Simulation summary

r2SCAN+SOC gives Be4Zn4S7Se (No. 156) a calculated Eg^dir of 3.475 eV.
DFT-HSE06 gives Pb2Mg2S3Se (R-3m) an electron band mass of 0.36 mₑ.